Simulation summary

CdHg3Te4 in P-43m, P_i center by r2SCAN+rVV10 → volume that one added P atom takes up 2.8 Å³, change of the cell's net moment with one P atom added 0.99 μB
(211) Ga2Ta3N surface in P4132 by r2SCAN → work function 3.83 eV
KMg2Cd2As3 in R-3m by r2SCAN → density 4.34 g/cm³, energy above competing phases -9 meV/atom, cohesive energy 2.48 eV/atom
ZnTi6N4 in Cmcm, interstitial C by r2SCAN → binding energy of one added C atom -1.24 eV, volume that one added C atom takes up 10.1 Å³, change of the cell's net moment with one C atom added 0.00 μB
α-PbO by r2SCAN+rVV10 → density 9.34 g/cm³, energy above competing phases -197 meV/atom, cohesive energy 4.25 eV/atom; vs expt.: density = 9.14 g/cm³ (litharge), cohesive energy = 3.4214 eV per atom (red, 0 K)
(001) Ni5CaB2 surface in Immm, non-spin-polarized by r2SCAN → surface energy 2.04 J/m²
TiFeO3 in P-1 by r2SCAN+U+rVV10 → density 4.78 g/cm³, energy above competing phases -20 meV/atom; vs expt.: TiFeO3 (ilmenite, R-3): density = 4.79 g/cm³
RhTi9Sc8B36 in R-3m by r2SCAN, harmonic → lowest optical phonon at Γ (negative if imaginary) by r2SCAN 108 cm⁻¹, highest phonon at Γ without the LO shift by r2SCAN 869 cm⁻¹, lowest phonon among the waves that double the cell (negative if imaginary) by r2SCAN 100 cm⁻¹, most imaginary phonon (negative, or 0 if there is none) by r2SCAN 0 cm⁻¹, top of the phonon spectrum by r2SCAN 874 cm⁻¹, mean phonon frequency by r2SCAN 522 cm⁻¹
Ga3CoHoGe in I4mm by r2SCAN+rVV10 → formation energy -0.50 eV per atom
(100) Bi2Ir surface in P21/c by r2SCAN+rVV10 → surface energy 1.06 J/m²
Sc8Sb4Se3 in C2/m by r2SCAN → density 4.97 g/cm³, energy above competing phases 135 meV/atom, cohesive energy 4.56 eV/atom, states at Fermi level 0.57 per eV per atom
Nb4Ti2Ba7O21 in R-3m by a learned potential, on slabs that it relaxed and DFT didn't → mean surface energy of the equilibrium shape, from slabs that a learned potential relaxed and DFT didn't 1.05 J/m², share of the equilibrium shape on its main form of face, from slabs that a learned potential relaxed and DFT didn't 29 %, flatness of the equilibrium shape, from slabs that a learned potential relaxed and DFT didn't 1.36, elongation of the equilibrium shape, from slabs that a learned potential relaxed and DFT didn't 1, sphericity of the equilibrium shape, from slabs that a learned potential relaxed and DFT didn't 0.93
In2Ca2S5 in P-3m1 by HSE06 → theoretical least direct gap 1.65 eV, theoretical band gap with spin-orbit coupling 1.61 eV
CrGdB4 in Pbam by r2SCAN → volume 10.0 Å³ per atom
BiTl2SbTe4 in P2/m by r2SCAN+rVV10 → formation energy -0.29 eV per atom
Pb2MgReO6 in Fm-3m by r2SCAN → density 9.54 g/cm³, cohesive energy 5.00 eV/atom, states at Fermi level 0.32 per eV per atom
Sr8Hf7VN16 in C2/m, (010) surface by r2SCAN → ionization energy 2.55 eV
SnHgCu2Te2Se2 in C2 by HSE06 → theoretical least direct gap 0.36 eV, theoretical band gap with spin-orbit coupling 0.23 eV
HfCa6O8 in Fm-3m by r2SCAN → depth of the self-trapped hole's level 1.53 eV, hole self-trapping energy 0.511 eV
Ga2Ni2Sr in Fddd by r2SCAN → volume 18.6 Å³ per atom
Ta3Zr3N in Fd-3m, P_i center by r2SCAN (remark: with one N atom pushed out of its site, with the framework broken) → binding energy of one added P atom 1.12 eV
BaNpO4(OH)·H2O in P-1 by DD-r2SCANH with spin-orbit coupling → theoretical band gap 4.65 eV
Nb4SnC3 in P63/mmc by r2SCAN → magnetic moment 0.00 μB per atom
Cu2ZnSnS4 in I-4 by r2SCAN → density 4.60 g/cm³, energy above competing phases 2 meV/atom, cohesive energy 3.62 eV/atom; vs expt.: density = 4.49 g/cm³ (tetragonal, directly measured density)